Within LDA, CdSnO$_{2}$ (P4mm, No. 99) is found to have an enthalpy of formation of -1.22 eV per atom. Within PBE, BaCoSO (Cmcm, No. 63) is found to have an enthalpy of formation of -1.44 eV per atom. ZnNS$_{3}$ (C2/m, No. 12) was studied in PBE+D3(BJ), where its enthalpy of formation equals 0.07 eV per atom. Within LDA, TaTi$_{2}$NbO$_{8}$ (Pmmm, No. 47) (remark: doubtful: it includes the strain energy of another functional's geometry) is found to have an enthalpy of formation of -3.21 eV per atom. GeC$_{2}$O$_{6}$ (C222, No. 21) was studied in r²SCAN, where its enthalpy of formation equals -1.00 eV per atom. TiMoCo$_{4}$ (F$\bar{4}$3m, No. 216) was studied in PBE, where its enthalpy of formation equals -0.11 eV per atom. Within PBE, CsKHfF6 (P3m1) is found to have an enthalpy of formation of -3.41 eV per atom. In the lab, BaTiO3 (P4mm) shows a formation enthalpy of -1659.8 kJ/mol, or -3.4405 eV/atom (298 K). rhombohedral barium titanate (R3m, No. 160) was studied in r²SCAN (remark: doubtful: it includes the strain energy of another functional's geometry), where its enthalpy of formation equals -3.37 eV per atom. Mg$_{5}$Zn$_{2}$S$_{7}$ (Immm, No. 71) was studied in vdW-DF-cx, where its enthalpy of formation equals -1.37 eV per atom. Within optB88-vdW, GeBiSbTe₄ (I4̄m2, tetragonal) is found to have an enthalpy of formation of -0.04 eV per atom. Within PET-OMat-S (machine-learned potential), Hf$_{4}$Tl$_{3}$ (P6/mmm, No. 191) is found to have an enthalpy of formation of 0.20 eV per atom. Mg5Ge3H (I4/mcm) was studied in PBE, where its enthalpy of formation equals -0.19 eV per atom. KLaTi$_{2}$O$_{6}$ (Amm2, No. 38) was studied in SevenNet-l3i5 (machine-learned potential), where its enthalpy of formation equals -3.06 eV per atom. Within r²SCAN, HfZrTi2O8 (Pmm2) (remark: doubtful: it includes the strain energy of another functional's geometry) is found to have an enthalpy of formation of -3.48 eV per atom. Within PBEsol, ordered Sc$_{0.5}$Al$_{0.5}$N (I$\bar{4}$2d, No. 122) is found to have an enthalpy of formation of -1.50 eV per atom. Within LAK, HfTaNb2N4 (R-3m) (remark: doubtful: it includes the strain energy of another functional's geometry) is found to have an enthalpy of formation of -1.18 eV per atom. Within PET-MAD-S 1.6 (machine-learned potential), In$_{4}$Al$_{3}$P$_{7}$ (R3m, No. 160) is found to have an enthalpy of formation of -0.50 eV per atom. Experimentally, WC (P-6m2) has a formation enthalpy of -9.1 kcal/mol, or -0.197 eV/atom (hexagonal). Within LDA, hexagonal WC (P-6m2) is found to have an enthalpy of formation of -0.25 eV per atom. Within SevenNet-l3i5 (machine-learned potential), ordered InAs$_{0.5}$Sb$_{0.5}$ (P4mm, No. 99) (space group Pmm2 prior to optimization) is found to have an enthalpy of formation of 0.00 eV per atom. Within PBEsol, Mn$_{2}$FePt$_{9}$ (P4/mmm, No. 123) (remark: doubtful: it includes the strain energy of another functional's geometry) is found to have an enthalpy of formation of -0.26 eV per atom. Within AM05, ordered Sn$_{0.5}$Ge$_{0.5}$Pb$_{6}$ (R3m, No. 160) is found to have an enthalpy of formation of 0.28 eV per atom. Within PET-OMat-S (machine-learned potential), SiMo (Pm$\bar{3}$m, No. 221) is found to have an enthalpy of formation of -0.10 eV per atom. Cd$_{3}$Sn$_{2}$MgO$_{6}$ (P4mm, No. 99) was studied in rVV10, where its enthalpy of formation equals -1.23 eV per atom. Within PBE+U, Ni2TiO5 (C2/c) is found to have an enthalpy of formation of -1.81 eV per atom.